compound; symmetry; case; method; remark; result; expt.
Li2SiWO6; R3; -; r²SCAN; doubtful: two programs disagree under PBEsol; hole mass (harmonic mean over directions) 3.049 m_e; -
C2N2O6S2; C2/c; under an applied pressure of 6 GPa; r²SCAN+D3(BJ)-ATM; doubtful; hole mass (harmonic mean over directions) 4.658 m_e; -
SnO; Pmn21; +2.25% [100]/[001] shear strain; r²SCAN+D3(BJ); -; "hole mass (harmonic mean over directions) 0.722 m_e; energy relative to the unstrained cell 0.873 meV/atom; shear stress 0.631 GPa"; -
RbNaZnSe2; C2/c; at the lattice parameters of RbNaZnS2; r²SCAN; -; hole mass (harmonic mean over directions) 0.659 m_e; -
Hf2ZrGeO8; Pm; -; r²SCAN; -; hole mass (harmonic mean over directions) 2.898 m_e; -
InGaAl3P5; R3m; biaxial ε_∥ = +3.6%, (0001) plane; r²SCAN; -; "hole mass (harmonic mean over directions) 0.327 m_e; energy relative to the unstrained cell 30.31 meV/atom; mean in-plane stress, positive in tension 5.984 GPa"; -
Y2ZnMnO6; C2/m; spins ferromagnetic; PBEsol; -; "hole mass (harmonic mean over directions) 2.397 m_e; largest spin moment on one atom 2.402 μB"; -
Rb3NbO4; I-42m; -; SCAN+rVV10; -; hole mass (harmonic mean over directions) 4.008 m_e; -
La2In2O4I3Br; I4mm; -; r²SCAN+D3(BJ); doubtful: two programs disagree under rev-vdW-DF2; hole mass (harmonic mean over directions) 0.592 m_e; -
CdSiP2 chalcopyrite; -; [110] axis strained uniaxially by -2.4%; WC; -; hole mass (harmonic mean over directions) 0.286 m_e; unstrained CdSiP2 (chalcopyrite, I-42d): hole mass = 0.7 m_e
C4H5N2O3P; P21/c; -; LDA; doubtful; hole mass (harmonic mean over directions) 2.918 m_e; -
Al4Si2SeS; P1; -; HLE16; doubtful; hole mass (harmonic mean over directions) 0.599 m_e; -
SiC; P3m1; [1-100] axis strained uniaxially by -1%; r²SCAN; -; "hole mass (harmonic mean over directions) 0.621 m_e; median energy of the optical transitions 8.050 eV; energy relative to the unstrained cell 1.656 meV/atom; uniaxial stress, positive in tension -5.064 GPa"; unstrained SiC (α, hexagonal, P63mc): hole mass = 1 m_e
Cu2ScIn5P4S4; I-42m; -; PBEsol; -; hole mass (harmonic mean over directions) 1.144 m_e; -
MgHCl; P63/mmc; biaxial ε_∥ = +2.25%, (11-20) plane; r²SCAN; -; "hole mass (harmonic mean over directions) 0.861 m_e; energy relative to the unstrained cell 3.054 meV/atom; mean in-plane stress, positive in tension 1.166 GPa"; -
C5H6N2S5; P-1; -; PBEsol+D3; -; hole mass (harmonic mean over directions) 3.255 m_e; -
HfZrTi2O8; Cm; biaxial ε_∥ = -0.8%, (001) plane; r²SCAN; -; "hole mass (harmonic mean over directions) 1.769 m_e; energy relative to the unstrained cell 1.444 meV/atom; mean in-plane stress, positive in tension -2.031 GPa"; -
Na2Li2MgZnTe4; Cm; [010] axis strained by +3.6%, remaining dimensions unchanged; r²SCAN+rVV10; -; "hole mass (harmonic mean over directions) 0.583 m_e; energy relative to the unstrained cell 5.854 meV/atom; uniaxial stress, positive in tension 1.879 GPa"; -
LiNbO3-type MgTiO3; R3c; [1-100] axis strained uniaxially by +1.5%; PBEsol; -; "hole mass (harmonic mean over directions) 1.933 m_e; energy relative to the unstrained cell 1.672 meV/atom; uniaxial stress, positive in tension 3.485 GPa"; -
Pb2In2O5; Immm; -; PBEsol; doubtful; hole mass (harmonic mean over directions) 1.965 m_e; -
AuInS2; P42/m; +1% biaxial strain in (001), no Poisson relaxation; MGGAC; doubtful; hole mass (harmonic mean over directions) 1.567 m_e; -
NbSBr2; C2; -; r²SCAN+D3(BJ); doubtful; hole mass (harmonic mean over directions) 7.323 m_e; -
Zn2GeSiN4; I-42m; -; SCAN; -; hole mass (harmonic mean over directions) 1.229 m_e; -
CuAgSc2S3Te; Cm; at the lattice parameters of CuAgAl2S3Te; r²SCAN; -; hole mass (harmonic mean over directions) 0.924 m_e; -